Within r2SCAN, an ordered substitutional alloy with As occupying 1/32 of the Si sites in Si (space group Fd-3m, cubic) (cell formula Si$_{31}$As, SG I-43m, charge 0, shear plane (111), shear direction [11-2], other σ$_{ij}$ = 0) is found to have a length of the most stretched Si–As bond at 17.5% shear strain of 2.451 angstrom, a length of the most stretched Si–As bond at 21% shear strain of 2.460 angstrom, a length of the most stretched Si–As bond at 24.5% shear strain of 2.469 angstrom, a length of the most stretched Si–As bond at 28% shear strain of 2.479 angstrom, a length of the most stretched Si–As bond at 31.5% shear strain of 2.491 angstrom and a length of the most stretched Si–As bond at 35% shear strain of 2.498 angstrom.